Calculated properties

With B2GP-PLYP-D3(BJ)//ωB97X-D3(BJ), we obtain for gaseous Hf(SH) (name: (sulfanyl)hafnium) (remark: not checked against measurements; spin-contaminated; the neutral has a lower form; this method's vertical and adiabatic electronic energies are in an impossible order, so at least one is poor) an adiabatic electron affinity (the anion is rearranged) of 2.83 eV.
Calculations on gaseous In(allyl)Me2 (name: (allyl)dimethylindium) with ωB97M-V//ωB97X-D3(BJ) (remark: not checked against measurements) yield an adiabatic electron affinity of 0.46 eV and an anion vertical detachment energy of 1.18 eV.